Calculated properties

DyCuSn [P63mc]; r2SCAN meta-GGA; interband ε2 (0.5 eV): 1.3; interband ε2 (0.75 eV): 2.0; interband ε2 (1 eV): 20; interband ε2 (1.25 eV): 17; interband ε2 (1.5 eV): 16; interband ε2 (2 eV): 35
Ti₃Ir₂CuGaAl₂ [Amm2, no. 38]; r2SCAN meta-GGA (remark: metallic, and in good metals electrons carry most of the heat); bulk over shear modulus: 1.92; longitudinal sound speed: 5.81 km/s; transverse sound speed: 3.22 km/s; mean sound speed: 3.59 km/s; Debye temperature: 435 K; minimum lattice thermal conductivity: 1.1 W/(m K)